| Crystal | Symmetry | Theory | Average Rh-site bond length (10 nearest neighbors) [Å] |
|---|---|---|---|
| Mg2Rh2Ga3 | C2/m | DFT (r2SCAN) | 2.683 |